Calculated properties

ThPt2 in I4/mmm / SOGGA / V/N: 20.2 Å3/atom
Ni3In in Pm-3m, (311) surface, 5.6 Å film / HSE06 hybrid DFT (remark: doubtful: the run may have ended in a false, metastable or unconverged electronic or spin state) / largest local magnetic moment (spin contribution): 0.984 μ_B
Mg3TiRh4 in R-3m, (11-20) surface, 4.3 Å film / r2SCAN+D3(BJ) (remark: doubtful: it includes the strain energy of another functional's geometry) / γ_surf: 2.13 J/m2
BiK4O12Ta3 in Im-3m, cubic, neutral native O interstitial, simulation box of 40 atoms / r2SCAN meta-GGA / maximum atomic displacement in the host lattice: 0.337 Å
AgLa3Se7Si in P63, hexagonal / CAM-B3LYP / theoretical widest band gap in the vicinity of the Fermi level: 5.395 eV / theoretical occupied-unoccupied gap: 5.395 eV
W3GaAl3Ge2 in C2, neutral Al vacancy (next to 3 Ga, 2 Ge and 5 W), 27-atom cell, from the pure elements / vdW-DF3-opt1 (remark: doubtful: it includes the strain energy of another functional's geometry) / formation enthalpy: 2.81 eV
Al3Co2Zn (101) surface in P4/mmm, tetragonal, 5.5-Å-thick slab / TASK / total magnetic moment per atom: 0.27 Bohr magnetons per atom
Pd5Au2Te in I4/mmm / PBEsol+DMFT / largest screened d-shell local moment in the paramagnetic phase: 0.032 μ_B / largest instantaneous d-shell moment m_inst: 0.658 μ_B / quasiparticle mass enhancement factor m*/m_b: 1.050
SSe3Zn4 (11-20) surface in P3m1, trigonal, 5.9-Å-thick slab / DFT (PBEsol) / CBM depth below vacuum: 3.56 eV
AlCOY in P63mc, hexagonal, neutral vacancy on the C sublattice, simulation box of 32 atoms / r2SCAN+D3(BJ)-ATM (remark: doubtful) / total magnetization of the cell: 0.125 μ_B / largest local magnetic moment (spin contribution): 0.013 μ_B
HfS in I41md, (100) surface, 11.8 Å film / r2SCAN+SOC (remark: doubtful: the gap is so narrow that the bands may be crossed or inverted) / theoretical minimum vertical band gap: 0.136 eV
GeNbPt (001) surface in Pnma, orthorhombic, 15.0-Å-thick slab / PET-OMat-S (machine-learned potential) / γ_surf: 1.73 J/m2
CoNaNi2O6 in C2/m, monoclinic / r2SCAN50 / theoretical widest band gap in the vicinity of the Fermi level: 6.554 eV / theoretical occupied-unoccupied gap: 6.554 eV
CuO3Sr2 in Immm, orthorhombic / PBEsol+DMFT / largest screened d-shell local moment in the paramagnetic phase: 0.142 μ_B / largest instantaneous d-shell moment m_inst: 0.760 μ_B
Ge2PdY2 (100) surface in P4/mbm, tetragonal, 13.5-Å-thick slab / r2SCAN meta-GGA / work function Φ: 3.24 eV
ClGa in C2/m, monoclinic, two-dimensional (2D) nanosheet, 3-layer-thick film / r2SCAN+D4 / CBM depth below vacuum: 3.94 eV
Heusler HfNi2Al in Fm-3m, (110) surface, 4.3 Å film / TM (remark: doubtful: it includes the strain energy of another functional's geometry) / γ_surf: 2.19 J/m2
Mo3RbS3 in P63/m, hexagonal, K-on-Rb substitution, 1 of 4 replaced / r2SCAN meta-GGA / a: 9.046 Å / lattice parameter c: 4.424 Å / doped-site bond distance d_avg, averaged over the 12 nearest neighbours: 3.585 Å / ΔV/V (per-atom volumes): -1.151 %
Hf5Sb4 in I4/m, tetragonal / PET-MAD-S 1.6 (machine-learned potential) / formation energy from the elements: -0.52 eV per atom
Ag2LiMgSc4 in Amm2, orthorhombic / SOGGA11 / mean density of states in a window of roughly ±0.4 eV centred on E_F: 1.016 states/eV per atom
Au2CuIn (100) surface in I4/mmm, tetragonal, 4.2-Å-thick slab / DFT-LDA / mean density of states in a window of roughly ±0.2 eV centred on E_F: 0.384 states/eV per atom
AgBGeO4 (100) surface in I-4, tetragonal, 9.7-Å-thick slab / LAK / theoretical band gap E_g: 2.10 eV
IrNi3 (110) surface in P4/mmm, tetragonal, 11.0-Å-thick slab / HISS (remark: doubtful: the cells may be in different spin or electronic states, so their differences needn't come from the stated change) / mean density of states in a window of roughly ±0.2 eV centred on E_F: 0.225 states/eV per atom / spin polarization near E_F: -3.40 % / largest local magnetic moment (spin contribution): 1.343 μ_B
Y5PdAl4 in P4/mmm, (110) surface, 10.0 Å film / vdW-DF2 / work function Φ: 3.66 eV